YNi4GaAl2 in R-3m, no. 166 / r2SCAN meta-GGA / a: 4.020 Å / c-axis length: 24.56 Å / crystallographic density Dx: 6.484 g/cm³ / average distance from each atom to its closest neighbor: 2.442 Å
Sr4SeTe3 in Cmmm, +1.2% uniaxial strain along [100] / DSH / theoretical smallest valence-to-conduction band gap at the same k-point: 2.911 eV
Li4CuBr5 in R3m / PET-MAD-S 1.6 (machine-learned potential) / bulk elastic modulus: 25 GPa
W3TaS8 in P-6m2, no. 187 / rev-vdW-DF2 / density of states N(E) averaged over approximately EF ± 0.4 eV: 0.189 states/eV per atom
Cs2KRbMg2Cd2Sb4 in Fmm2, no. 42, under uniaxial strain of +2.4% in the [100] direction / LAK / hole effective mass mh* harmonically averaged over directions: 0.408 m_0
kyanite (Al2SiO5) in P-1, +3% uniaxial strain along [010] / evGW0@r2SCAN / theoretical energy band gap: 8.88 eV; vs expt.: unstrained Al2SiO5 (kyanite, P-1): band gap = 9.4 eV (300 K, normal-incidence specular reflectance)
InGa2TeSe2 in P3m1, no. 156 / rev-vdW-DF2 / mean atomic volume: 28.4 Å³ per atom
CaPbY4O8 in F-43m, no. 216 / DFT (PBEsol) / hole effective mass mh* harmonically averaged over directions: 2.017 m_0 / Hill shear modulus: 39.19 GPa / Young's modulus (Voigt–Reuss–Hill average): 105.9 GPa / elastic stiffness constant C11: 162.2 GPa / elastic stiffness constant C12: 97.22 GPa
ScRhSnAl4 in P4/mmm / PET-OMat-S (machine-learned potential) / formation enthalpy: -0.56 eV atom⁻¹
Ba2RuPbS6 in P4/mmm, no. 123, external pressure of 4 GPa / r2SCAN+SOC / magnetic moment: 0.31 μB/atom
IrCo2AgAl4 in C2/m, no. 12, C2/m site ordering / DFT (PBEsol) / formation enthalpy: -0.49 eV atom⁻¹
SrAgAs in I4_1md, no. 109 / DFT (PBEsol) / lowest optical-branch frequency at the BZ center (negative for an imaginary mode): 58.07 1/cm